Calculated properties

According to r2SCAN meta-GGA, SrLa3Au2 (#26) has a Sr 4d contribution to N(EF) in states per eV per Sr atom of 0.86, a La 5d contribution to N(EF) in states per eV per La atom of 1.27, a La 4f contribution to N(EF) in states per eV per La atom of 0.15 and an Au 5d contribution to N(EF) in states per eV per Au atom of 0.079.
In the lab, CdAl2Se4 (defect chalcopyrite, I-4) shows a bulk modulus of 52.1 GPa (second-order Birch-Murnaghan fit, high-pressure X-ray diffraction). According to r2SCAN meta-GGA, CdAl2Se4 (#227) has a K0 of 71 GPa.
According to r2SCAN meta-GGA, tetragonal TiH2 has a principal component of the electric field gradient at the titanium site of -0.14 ×10²¹ V/m², a Ti-site field-gradient asymmetry parameter of 0.00, a magnitude of the Ti quadrupole coupling constant of 0.855 MHz, a highest-frequency Ti NQR line of 0.183 MHz and a principal component of the electric field gradient at the hydrogen site of 0.01 ×10²¹ V/m².
At the r2SCAN+rVV10 level, FrCu3S2 (P-3m1) shows a calculated direct gap Eg^dir of 1.88 eV, a calculated energy gap including spin-orbit interaction of 1.67 eV and a calculated smallest direct gap including spin–orbit coupling (SOC) of 1.87 eV.
According to HSE06 hybrid DFT, CsTlPb2Br6 (#146) has a calculated direct gap Eg^dir of 2.96 eV, a calculated energy gap including spin-orbit interaction of 1.76 eV and a calculated smallest direct gap including spin–orbit coupling (SOC) of 1.77 eV.
According to r2SCAN meta-GGA, MoPt14Cu (P4/mmm) has a bare Drude plasma energy of 4.54 eV, a minimum unscreened plasma energy over polarizations of 3.57 eV, a quasi-static Q_LSPR (−ε1/ε2) at 633 nm of 0.94, a solar absorptance αs (opaque) of 22 %, a visible light transmission (VLT) through a 10 nm film of 15 % and a hyperbolic bandwidth of 0.00 eV.
At the r2SCAN meta-GGA level, Yb3Rh4Ge13 (#223) shows an Yb 5d contribution to N(EF) in states per eV per Yb atom of 0.25, an Yb 4f contribution to N(EF) in states per eV per Yb atom of 1.19, a Rh 4d contribution to N(EF) in states per eV per Rh atom of 0.26, a Ge 4s contribution to N(EF) in states per eV per Ge atom of 0.060 and a Ge 4p contribution to N(EF) in states per eV per Ge atom of 0.33.
At the r2SCAN meta-GGA level, VPd5Zn (#123) shows a maximum spin moment within an atomic sphere of 1.54 μB.